{"compound": "Cr3HfTi2N6", "space_group": "P3m1", "system": "neutral N vacancy defect (site 4 of 6), supercell size: 48 atoms, reference: pure elements", "method": "r2SCAN meta-GGA", "formation energy E_f [eV]": 2.82}
{"compound": "SrMg2AuGa (100) surface", "space_group": "I4mm", "system": "6.6 Å slab", "method": "optB88-vdW", "density of states within about 0.2 eV of the Fermi energy [states/eV per atom]": 0.616}
{"compound": "K2CdGeSe4 (100) surface", "space_group": "I-42m", "system": "11.9 Å slab", "method": "MACE-MPA-0 (machine-learned potential)", "γ_surf [J/m2]": 0.19}
{"compound": "Hf3TaSe8", "space_group": "P-3m1", "system": "neutral Hf vacancy defect (site 2 of 2), supercell size: 36 atoms", "method": "HSE06+D3(BJ)", "density of states within about 0.4 eV of the Fermi energy [states/eV per atom]": 0.352}
{"compound": "Sc3CuCd3Si2", "space_group": "P-62m", "method": "DFT (PBEsol)", "formation energy per atom [eV/atom]": -0.48}
{"compound": "Nb3V2CN4", "space_group": "P3m1", "system": "neutral N vacancy (site 2 of 4), 40-atom cell", "method": "HSE06 hybrid DFT", "density of states within about 0.4 eV of the Fermi energy [states/eV per atom]": 0.237}
{"compound": "Ba3Sr4 (101) surface", "space_group": "I4/mmm", "system": "9.5 Å slab", "method": "PET-MAD-S 1.6 (machine-learned potential)", "γ_surf [J/m2]": 0.37}
{"compound": "YHfN2", "space_group": "R-3m", "method": "SevenNet-0 (machine-learned potential)", "B_0 [GPa]": 173}
{"compound": "Ta3C2 (0001) surface", "space_group": "R-3c", "system": "9.9 Å slab", "method": "DFT (PBEsol)", "γ_surf [J/m2]": 3.80}
{"compound": "Sc4Hf5ZrCo4", "space_group": "P1", "method": "DFT (PBEsol)", "formation energy per atom [eV/atom]": -0.25}
{"compound": "CsVCl6", "space_group": "F-43m", "system": "Mo substituting for V, 1 in 4", "method": "optPBE-vdW", "energy of substitution [eV]": 0.83}
{"compound": "Hf4AlC2Se", "space_group": "P-6m2", "system": "Te substituting for Se, 1 in 4", "method": "OFR2", "density of states within about 0.4 eV of the Fermi energy [states/eV per atom]": 0.247}
{"compound": "Pt3Ni5 (110) surface", "space_group": "P4/mmm", "system": "9.4 Å slab", "method": "MEAM (force field)", "γ_surf [J/m2]": 1.96}
{"compound": "LaMn2SiN (100) surface", "space_group": "Cmcm", "system": "3.8 Å slab", "method": "r2SCAN meta-GGA", "remark": "not the ground state; doubtful: it includes the strain energy of another functional's geometry", "γ_surf [J/m2]": 1.55}
{"compound": "MnGa5", "space_group": "Cm", "method": "HSE06 hybrid DFT", "total spin moment per cell [μB]": 11.1, "largest on-site spin moment [μB]": 3.150}
{"compound": "Ag2Cu2In", "space_group": "R-3m", "system": "(10-11) surface, 5.0 Å film", "method": "r2SCAN meta-GGA", "remark": "doubtful", "E_vac − E_F [eV]": 4.16}
{"compound": "Sc5SnBi4", "space_group": "I4/m", "system": "(001) surface, 8.9 Å film", "method": "HISS", "density of states within about 0.2 eV of the Fermi energy [states/eV per atom]": 0.309}
{"compound": "Fe3Ge (110) surface", "space_group": "Fm-3m", "system": "6.0 Å slab", "method": "r2SCAN meta-GGA", "net spin moment [μB per atom]": 1.99}
{"compound": "D022 VPt3", "experimental value": "VPt3 (phase not stated): ordered moment 1 μB (for V, 1.7 K, atomically ordered)", "method": "HISS", "density of states within about 0.4 eV of the Fermi energy [states/eV per atom]": 0.483, "spin polarization around the Fermi energy [%]": 45.12, "largest on-site spin moment [μB]": 2.058}
{"compound": "TlCu3Se2", "system": "(100)-oriented film, film thickness ~14 Å", "method": "optPBE-vdW", "remark": "doubtful: the gap is so narrow that the bands may be crossed or inverted", "calculated E_g [eV]": 0.09}
{"compound": "In3SnBi", "space_group": "P-1", "method": "r2SCAN meta-GGA", "a-axis length [Å]": 4.865, "b [Å]": 5.012, "c [Å]": 12.06}
{"compound": "MgNi2Cu3", "space_group": "C2/m", "system": "substitutional Zn on the Cu site, 1 out of 18", "method": "DFT (PBEsol)", "energy of substitution [eV]": -0.21}
{"compound": "Ti3Rh2Pt2 (001) surface", "space_group": "C2/m", "system": "12.6 Å slab", "method": "r²SCAN+SOC", "density of states within about 0.2 eV of the Fermi energy [states/eV per atom]": 0.720}
{"compound": "BaSr4InAl5", "space_group": "P-6m2", "system": "substitutional Sn on the Al site (3-fold site), 1 out of 20", "method": "DFT (PBEsol)", "energy of substitution [eV]": -0.90}
{"compound": "Nb2PtAl3", "space_group": "R-3m", "method": "BLYP", "density of states within about 0.4 eV of the Fermi energy [states/eV per atom]": 0.528}
{"compound": "4H-GeC", "space_group": "P63mc", "system": "neutral Ge vacancy (site 1 of 2), 32-atom cell, C-rich", "method": "AM05", "remark": "doubtful: it includes the strain energy of another functional's geometry", "formation energy E_f [eV]": 7.31}
{"compound": "Cd4Zn2S3Te3", "space_group": "P1", "system": "substitutional Bi on the Cd site (site 3 of 4), 1 out of 8", "method": "DFT-LDA", "remark": "doubtful: it includes the strain energy of another functional's geometry", "energy of substitution [eV]": 1.82}
{"compound": "Y3Al4Ge2", "space_group": "P31m", "method": "r²SCAN+D3(BJ)-ATM", "density of states within about 0.4 eV of the Fermi energy [states/eV per atom]": 0.382}
{"compound": "Mn3Pt12Ga", "space_group": "P4/mmm", "method": "mTASK", "remark": "doubtful", "total spin moment per cell [μB]": 13.81}
{"compound": "LaRhNiGa2", "space_group": "P4/nmm", "system": "neutral Ga vacancy (5-fold site), 30-atom cell, from the pure elements", "method": "MS-B86bl", "remark": "doubtful: it includes the strain energy of another functional's geometry", "formation energy E_f [eV]": 2.86}
{"compound": "Co2Pd2PtMn4", "space_group": "C2/m", "method": "PBEsol+DMFT", "maximum long-time d-shell magnetic moment in the paramagnetic phase [μB]": 3.596, "highest instantaneous on-site magnetic moment of the d electrons [μB]": 3.747}
{"compound": "ε-In2S3", "system": "substitutional Pd on the In site, 1 out of 12", "method": "TPSS", "total spin moment per cell [μB]": 0.958, "largest on-site spin moment [μB]": 0.358}